Computed values

| Compound | Symmetry | System | Functional | Remark | Result |
|---|---|---|---|---|---|
| trigonal TaNb₅S₆ | P3̄1m | biaxially strained by +1% in the (0001) plane | HSE06 | - | density of states within about 0.4 eV of the Fermi level 0.496 states/eV per atom; energy relative to the unstrained cell 2.739 meV/atom; mean in-plane stress, positive in tension 3.236 GPa |
| cubic NiZnAs | F4̄3m | - | r2SCAN | - | density of states within about 0.4 eV of the Fermi level 0.409 states/eV per atom |
| orthorhombic CrMo₂Ru₆Si₃ | Immm | - | r2SCAN | doubtful: it relaxed to a cell whose proportions differ from the given one's by over 8% | density of states within about 0.4 eV of the Fermi level 0.699 states/eV per atom; spin polarisation near the Fermi level 34.29 %; largest spin moment on one atom 2.560 μB |
| Sn2Si3 | R3m | - | PBEsol | - | density of states within about 0.4 eV of the Fermi level 0.069 states/eV per atom |
| orthorhombic Mg₂LaSc₃Zr₂O₂ | Fmmm | - | r2SCAN | - | density of states within about 0.4 eV of the Fermi level 0.585 states/eV per atom; highest zone-centre vibration of the computed cell 452.2 cm⁻¹ |
| orthorhombic Sc₂IrPd | Cmmm | - | HSE06 | - | density of states within about 0.4 eV of the Fermi level 0.362 states/eV per atom |
| orthorhombic CaPd₂SiAs | Fmm2 | - | SCAN | - | density of states within about 0.4 eV of the Fermi level 0.443 states/eV per atom |
| monoclinic HfZrV₁₀ | C2/m | biaxially strained by +1.6% in the (001) plane | PBEsol | - | density of states within about 0.4 eV of the Fermi level 1.609 states/eV per atom; mean in-plane stress, positive in tension 1.944 GPa |
| tetragonal FeBe₃ | P4/mmm | +0.8% [110] uniaxial strain | HSE06 | not the ground state; doubtful: it relaxed to a cell whose proportions differ from the given one's by over 8% | density of states within about 0.4 eV of the Fermi level 0.230 states/eV per atom; highest zone-centre vibration of the computed cell 587.2 cm⁻¹; largest spin moment on one atom 2.402 μB; energy relative to the unstrained cell 0.395 meV/atom; uniaxial stress, positive in tension 1.432 GPa |
| tetragonal Nb₄Ni₄SiGe₃ | I4mm | +0.75% [110] uniaxial strain | HSE06 | - | density of states within about 0.4 eV of the Fermi level 0.566 states/eV per atom; energy relative to the unstrained cell 0.419 meV/atom; uniaxial stress, positive in tension 1.248 GPa |
| orthorhombic Hf₂TaNbGe₂ | Immm | - | OFR2 | - | density of states within about 0.4 eV of the Fermi level 0.480 states/eV per atom |
| tetragonal MnFe₃Ag₂Al₆ | I4mm | - | r2SCAN | doubtful | density of states within about 0.4 eV of the Fermi level 0.396 states/eV per atom; spin polarisation near the Fermi level -20.35 %; shear modulus (Hill average) 72.90 GPa; Young's modulus (Hill average) 181.2 GPa; highest zone-centre vibration of the computed cell 390.8 cm⁻¹; largest spin moment on one atom 3.372 μB |
| D019 MoIr₃ | - | - | HSEsol | - | density of states within about 0.4 eV of the Fermi level 0.450 states/eV per atom |
| HfNbRuN3 | P312 | - | HISS | - | density of states within about 0.4 eV of the Fermi level 0.369 states/eV per atom |
| monoclinic CuNiO₂ | C2/m | - | r2SCAN | - | density of states within about 0.4 eV of the Fermi level 0.427 states/eV per atom; spin polarisation near the Fermi level 93.17 %; largest spin moment on one atom 1.099 μB |
| orthorhombic LaAuAl | Imm2 | - | HSE06 | - | density of states within about 0.4 eV of the Fermi level 0.461 states/eV per atom |